Computed values

crystal  space group  theory  formation enthalpy [eV per atom]
Ag2TeS  Cmc21  PET-MAD-S 1.6 (machine-learned potential)  -0.06